Simulation summary

At the r²SCAN+U, at the ground state's structure level, calcium zinc phosphate (space group No. 2) shows an estimated depth of Ce³⁺'s 5d level below the conduction band of 0.15 eV. According to r2SCAN, BaZn11 (space group I41/amd) has a magnetic moment of 0.00 μB per atom. At the r²SCAN+rVV10 level, wurtzite MgSe (space group P63mc) shows a magnetic moment of 0.00 μB per atom. According to r²SCAN+rVV10, SiSe (space group Pnma) has a density of 4.06 g/cm³, an energy above competing phases of 404 meV/atom and a cohesive energy of 3.73 eV/atom. At the r²SCAN+rVV10 level, a (0 0 1) slab of palladium tin selenide (PdSnSe3) (space group No. 12) shows a surface energy of 0.17 J/m². At the r²SCAN+rVV10 level, Ba3AgSn3 intermetallic (space group No. 44) shows a formation energy of -0.70 eV per atom. According to a hydrogen-like model (on r²SCAN's band mass), nickel in an interstitial position (Ni(i)) in indium tin oxide (In2SnO5) (space group No. 62) (remark: a hydrogen-like estimate) has a defect's donor level, below the conduction-band bottom of 0.01 eV. At the r2SCAN level, potassium cadmium germanide (KCd2Ge2) (space group No. 139) shows a shear modulus of 27 GPa and a Young's modulus of 68 GPa. At the r²SCAN+rVV10 level, Ca2AsI (space group No. 166) shows a density of 3.85 g/cm³, an energy above competing phases of -42 meV/atom and a cohesive energy of 3.89 eV/atom. At the r²SCAN+rVV10 level, Ga4GeSb2Te(1 0 2) surface (space group No. 121) shows a semilocal electron affinity of 4.17 eV and a semilocal ionisation energy of 4.72 eV. According to r2SCAN, LaAu6Ga4 intermetallic (space group No. 187) has a magnetic moment of 0.00 μB per atom. At the RPBE level, a (5 1 -1) slab of Pd8CuAu2 intermetallic (space group No. 12) shows an adsorption energy of H by RPBE of -0.46 eV, an adsorption energy of S by RPBE of -1.382 eV and an adsorption energy of H less that of S by RPBE of 0.92 eV.